According to r²SCAN+DMFT at 600 K, cubic perovskite SrCrO3 (Pm-3m) has a magnetic-ion contribution to the states at the poorer edge of the DMFT gap (0 if there is no gap or a wide band sets it) of 0.00 %.

At the r²SCAN level, the (010) surface of Rb2PbS2 (P21/c) shows a surface formation energy of 0.2 J m-2.